First-principles data

compound & space group & system & method & remark & result \\
\hline
parallel-stacked GaTe bilayer (GaSe structure) along the AbbA BccB → AbbA CaaC sliding path & - & sites lettered from the bottom, anions in capitals & DFT (LDA) & not checked against measurements & lattice constant (fixed at the monolayer value) 4.012 Å; change in the electrostatic potential discontinuity, top-side minus bottom-side vacuum 121.1 mV; switchable 2D polarization (half the absolute change in out-of-plane dipole moment per unit area) 0.536 pC/m; interlayer sliding barrier 22.21 meV per unit cell; interlayer slip barrier per unit interface area 1.593 meV/Å²; τ$_{max}$ for interlayer sliding 351 MPa \\
amorphous InGaZnO_x (In/Ga/Zn molar ratio 1/2/1) & - & O atom (bonded to 3 Ga; 2.85 Å from the defect) at interstitial H (charge +1; as a hydroxyl; nearest metals Ga at 2.3 Å, Ga at 2.4 Å, In at 2.8 Å, Ga at 2.9 Å and In at 3.0 Å) & HSE06 on r2SCAN geometries & such values missed their lab check; a learned potential made the glass; includes a lasting rearrangement of the glass; the sign means little, as η is near 1 & nuclear quadrupole coupling constant C_Q of ¹⁷O 5.81 MHz \\
the reaction RhCp(CO)2* → Rh(cyclo[CCHCHCHCH])(CO)2* + H* on Rh(100) & - & - & RPBE//rev-vdW-DF2 & this method puts whole depositions too far uphill; an adsorbate's ring lies on the surface, and has nearly left its metal & reaction energy relative to isolated adsorbed species, without coadsorbate interactions -0.64 eV \\
amorphous GeO2 & - & one NH3 molecule, at one cell's bottleneck, centred 2.81 Å from the nearest atom of the undisturbed glass, closest contact H to O 2.24 Å & transition-state theory on r2SCAN+rVV10 & not checked against measurements; a learned potential made the glass; may hold only below about 10^-8 Pa; one of the path's saddles is unconfirmed, so the barrier may be too low; a lower path may be missing; uncertain by an order of magnitude or more; a real film may be far more permeable & log₁₀[P/(mol m⁻¹ s⁻¹ Pa⁻¹)] (that cell, dilute gas, 25 °C) -10.8 \\
SiH3Cl adsorbed on Si-terminated NbSi2(10-12) precovered with 7.8 CH3 per nm² & - & 1.53 nm² cell & RPBE//rev-vdW-DF2 & the same calculation in rev-vdW-DF2 missed its lab check on clean surfaces; the surface itself rearranges; the layer rearranges into a higher form than its reference, and a lower one may exist; an adsorbed state may be short-lived; may include a further rebuilding of the surface & change in adsorbate binding energy from the clean surface (positive = weakened, negative = strengthened) 0.87 eV \\
zinc-blende GaAs & F-43m & Cu on Ga's site next to Te on As's site, charge -1, atom: Te with 1 Cu at 2.56 Å and 3 Ga at 2.64 Å, part of the defect & PBEsol ΔSCF on r2SCAN geometries & such values missed their lab check, which had only other elements; one k-point can split like atoms by about 0.3 eV & Te 3d core-level binding energy shift relative to substitutional Te on the As site in charge state +1 -0.70 eV \\
amorphous InGaZnO_x (In/Ga/Zn molar ratio 2/3/1) & - & Zn atom (bonded to 3 O; to 4 O without the defect; 1.77 Å from the defect) at an O vacancy with one H 3.0 Å away (charge -1; as H on metal; the missing O was bonded to 2 Ga and 1 Zn; the metals nearest to the vacant site are Zn at 1.8 Å, In at 2.0 Å, In at 2.5 Å, Ga at 3.3 Å and Ga at 3.5 Å) & DFT-r2SCAN & not checked against measurements; a learned potential made the glass; metals trap two of the electrons, and in HSE06 such forms are almost never as stable as charge +1; includes a lasting rearrangement of the glass; without the cell's charged background, about 0.2 eV higher per unit of positive charge; with the core hole its sign may differ & initial-state Zn 1s binding energy relative to the average for zinc in the defect-free film 0.52 eV; initial-state ΔBE(Zn 1s) vs. the same atom without the defect 0.63 eV \\
the reaction Si2H6* + F* → SiH3SiH2* + HF* on Si/Ti-terminated Ti5Si3(0001) & - & - & RPBE//rev-vdW-DF2 & the program warned about an electronic state; a much lower path may exist & barrier height from the separately adsorbed reactants 2.66 eV \\